{"formula": "amorphous Cu50Ta50 with one added Pd atom", "case": "largest-void insertion with ionic relaxation, mean of the per-site values", "xc": "RPBE on r²SCAN geometries", "remark": "not checked against measurements; a learned potential made the glass", "solution energy (against bulk Pd) [eV]": -0.12, "solution energy at the easiest hop's saddle (against bulk Pd) [eV]": 1.10}
{"formula": "N2TaTi", "sg": "I41/amd, #141", "case": "interstitial Nb atom, chemically ordered alloy", "xc": "optB86b-vdW on r²SCAN geometries", "remark": "not checked against measurements; it pushes an atom of Ti off its site", "solution energy (against bulk Nb) [eV]": 8.24}
{"formula": "amorphous CaMgSi2O6 with one added In atom", "case": "q = +1, midgap Fermi level, mean over the most stable site in each supercell", "xc": "r²SCAN+rVV10 on r²SCAN geometries", "remark": "not checked against measurements; a learned potential made the glass", "solution energy (against bulk In) [eV]": 0.59, "solution energy (against a free In atom) [eV]": -2.05}
{"formula": "amorphous W2C with one added Pt atom", "case": "largest-void insertion with ionic relaxation, mean of the per-site values", "xc": "PBEsol on r²SCAN geometries", "remark": "not checked against measurements; a learned potential made the glass; an estimate, as the glass settled further at some sites", "solution energy (against bulk Pt) [eV]": 0.36}
{"formula": "Mo3Si", "sg": "Pm-3n", "case": "Ta on Si's site, rich limits set by the pure elements or spontaneous vacancies, ignoring other compounds", "xc": "PBEsol on r²SCAN geometries", "remark": "not checked against measurements", "solution energy (Mo-rich, Ta from bulk Ta) [eV]": 0.69, "solution energy (Si-rich, Ta from bulk Ta) [eV]": 2.17}
{"formula": "titanium disilicide", "sg": "Cmcm, #63", "case": "interstitial S atom, most stable configuration, S chemical potential from H2S (reactant) and H2 (product)", "xc": "PBEsol on rescaled r²SCAN geometries", "remark": "not checked against measurements", "solution energy (without zero-point energy) [eV]": 4.73, "solution energy (with zero-point energy from r2SCAN) [eV]": 4.67}
{"formula": "N3Ta4", "sg": "I4/mmm, #139", "case": "Hf at the Ta position, ordered-vacancy NaCl-type structure, most stable of the symmetry-inequivalent sites", "xc": "optB86b-vdW on r²SCAN geometries", "remark": "not checked against measurements", "solution energy (against bulk Hf and bulk Ta) [eV]": -1.19}
{"formula": "single interstitial V atom in a-Ti47N33O20", "case": "largest-void insertion with ionic relaxation, mean of the per-site values", "xc": "PBEsol on r²SCAN geometries", "remark": "not checked against measurements; a learned potential made the glass; an estimate, as the glass settled further at some sites", "solution energy (against bulk V) [eV]": 0.12}
{"formula": "palladium silicide", "sg": "P-62m, #189", "case": "Sc at the Si position, lowest-energy inequivalent site", "xc": "DFT (r2SCAN)", "remark": "not checked against measurements", "solution energy (against bulk Sc and bulk Si) [eV]": -0.35}
{"formula": "tantalum hemicarbide", "sg": "P-3m1, #164", "case": "Na at the Ta position, Δμi ≤ 0 and vacancy E_f ≥ 0 as the only bounds on the rich limits, no limits from other compounds", "xc": "DFT (r2SCAN)", "remark": "not checked against measurements", "solution energy (Ta-rich, Na from bulk Na) [eV]": 4.54, "solution energy (C-rich, Na from bulk Na) [eV]": 3.44}
{"formula": "amorphous Na2Si2O5 with one added Rh atom", "case": "q = +2, midgap Fermi level, mean over the most stable site in each supercell", "xc": "PBEsol on r²SCAN geometries", "remark": "not checked against measurements; a learned potential made the glass; an electronic state is unsure", "solution energy (against bulk Rh) [eV]": 3.16, "solution energy (against a free Rh atom) [eV]": -3.51}
{"formula": "ditungsten nitride", "sg": "I41/amd, #141", "case": "interstitial Pd atom", "xc": "PBEsol on r²SCAN geometries", "remark": "not checked against measurements; the host's order may not be its lowest; a lower, disordered structure isn't counted", "solution energy (against bulk Pd) [eV]": 5.24}
{"formula": "platinum dialuminide", "sg": "Fm-3m, #225", "case": "In at the Al position", "xc": "DFT (r2SCAN)", "remark": "not checked against measurements", "solution energy (against bulk In and bulk Al) [eV]": 0.90}
{"formula": "an extra Ru atom in amorphous Y2O3", "case": "charge +2, Fermi level at mid-gap, mean over cells' lowest sites", "xc": "PBEsol on r²SCAN geometries", "remark": "not checked against measurements; a learned potential made the glass; the glass settled further in some cells", "solution energy (against bulk Ru) [eV]": 2.61, "solution energy (against a free Ru atom) [eV]": -5.16}
{"formula": "ZrN", "sg": "Fm-3m", "case": "interstitial B, most stable site, B takes a site of N and pushes that atom out, B next to 1 N, host N displaced off the lattice sites, B taken from α-rhombohedral B", "xc": "r²SCAN+rVV10 on rescaled r²SCAN geometries", "remark": "not checked against measurements", "solution energy (without zero-point energy) [eV]": 3.59}
{"formula": "niobium carbide", "sg": "Fm-3m, #225", "case": "Na at the Nb position", "xc": "optB86b-vdW on r²SCAN geometries", "remark": "not checked against measurements", "solution energy (against bulk Na and bulk Nb) [eV]": 3.75}
{"formula": "AuAl2", "sg": "Fm-3m", "case": "Be on Au's site", "xc": "PBEsol on r²SCAN geometries", "remark": "not checked against measurements", "solution energy (against bulk Be and bulk Au) [eV]": 1.78}
{"formula": "Ta2N", "sg": "P-31m", "case": "interstitial P, most stable site, P takes a site of N and pushes that atom out, P next to 6 Ta, host N displaced off the lattice sites, P taken from P2 gas", "xc": "r²SCAN+rVV10 on rescaled r²SCAN geometries", "remark": "not checked against measurements; the lowest interstitial has a host atom off its site, which may take a high barrier to reach; in the undisturbed crystal it would dissolve less, bind to vacancies more strongly and perhaps move faster", "solution energy (without zero-point energy) [eV]": 1.20, "solution energy (with zero-point energy from r2SCAN) [eV]": 1.26}
{"formula": "AlOs", "sg": "Pm-3m, #221", "case": "In at the Al position", "xc": "optB86b-vdW on r²SCAN geometries", "remark": "not checked against measurements", "solution energy (against bulk In and bulk Al) [eV]": 2.54}
{"formula": "Mo3Al", "sg": "Pm-3n", "case": "Pt on Al's site, rich limits set by the pure elements or spontaneous vacancies, ignoring other compounds", "xc": "DFT (r2SCAN)", "remark": "not checked against measurements", "solution energy (Mo-rich, Pt from bulk Pt) [eV]": -0.31, "solution energy (Al-rich, Pt from bulk Pt) [eV]": 0.71}
{"formula": "niobium disilicide", "sg": "P6222, #180", "case": "K at the Nb position, Δμi ≤ 0 and vacancy E_f ≥ 0 as the only bounds on the rich limits, no limits from other compounds", "xc": "PBEsol on r²SCAN geometries", "remark": "not checked against measurements", "solution energy (Nb-rich, K from bulk K) [eV]": 6.93, "solution energy (Si-rich, K from bulk K) [eV]": 4.95}
{"formula": "an extra Rh atom in amorphous SiOₓ with x = 1.5", "case": "charge -1, Fermi level at mid-gap, mean over cells' lowest sites", "xc": "r²SCAN+rVV10 on r²SCAN geometries", "remark": "not checked against measurements; the glass is a bond-switching model", "solution energy (against bulk Rh) [eV]": 1.42, "solution energy (against a free Rh atom) [eV]": -4.37}
{"formula": "zirconium disilicide", "sg": "Cmcm, #63", "case": "interstitial Li atom", "xc": "PBEsol on r²SCAN geometries", "remark": "not checked against measurements", "solution energy (against bulk Li) [eV]": 0.90}
{"formula": "amorphous As2Se3 with one added Ni atom", "case": "q = +1, midgap Fermi level, mean over the most stable site in each supercell", "xc": "DFT (r2SCAN)", "remark": "not checked against measurements; a learned potential made the glass; the guest binds to a flaw of the glass in some cells", "solution energy (against bulk Ni) [eV]": 0.12, "solution energy (against a free Ni atom) [eV]": -4.47}